DFT results

| formula | case | functional | remark | ε(+1/0) − E_VBM (monolayer WS2) [eV] |
|---|---|---|---|---|
| W_Hf near the a-HfO2/monolayer WS2 interface | 6-coordinated site (all O) in amorphous HfO2, 5.7 Å away from interface 1 | HISS | one site in one model; one charge is only metastable; the same calculation in HSE06 missed its lab check | 2.33 |